Computed values

With DFT-HSE06, we obtain for cubic InS$_{8}$Ti$_{4}$ in F$\bar{4}$3m, #216 a calculated band gap of 0.9 eV.

With DFT-r2SCAN, we obtain for orthorhombic AgBaMgSr in Amm2, #38 a resistivity times mean free path along worst axis of 33.4 ×10⁻¹⁶ Ω m² and a spin polarisation of current of -16 %.

With r2SCAN+rVV10, we obtain for tetragonal CaCoSi in P4/nmm, #129 a quadrupole coupling size (Co) of 32.4 MHz, a highest NQR line (Co) of 6.95 MHz, a field gradient Vzz (Si) of 1.90 ×10²¹ V/m² and a field gradient's asymmetry (Si) of 0.00.

Calculations on triclinic Mn$_{2}$NbO$_{24}$P$_{6}$V$_{3}$ in P1, #1 with r2SCAN+U shifted to the HSE06 gap yield a refractive index at 589 nm (at 42° from c) of 1.80, a refractive index at 589 nm (at 49° from c) of 1.82 and a refractive index at 589 nm (at 32° from b) of 1.90.

Calculations on HfTa3B4 in Pmm2 with DFT-r2SCAN yield a states at Fermi level with spin-orbit coupling of 0.20 per eV per atom and a cohesive energy with spin-orbit coupling of 7.53 eV/atom.

With r2SCAN+U, we obtain for Na2FeRhO4 in P2/m a mean electron effective mass of 2.10 m_e.

Calculations on orthorhombic MgNi$_{2}$O$_{4}$ in Pbcm, #57 with r2SCAN+U yield a nearest neighbours (Ni–O) of 1.87 Å and a nearest neighbours (Mg–O) of 2.02 Å.

With r2SCAN+rVV10, we obtain for tetragonal Se$_{4}$Sn$_{4}$Te in I4/m, #87 a colour CIELAB (L*) of 78, a colour CIELAB (a*) of -5, a colour CIELAB (b*) of -2 and a colour CIELAB (C*) of 5.